Calculated properties

excess Ga atom in non-crystalline LaAlO3, net charge +1, Fermi energy at midgap, cell average over ground-state sites; PBEsol on r2SCAN geometries (remark: not checked against measurements; a learned potential made the glass); heat of solution relative to bulk Ga: 0.47 eV; E_sol (ref. free Ga atom): -2.59 eV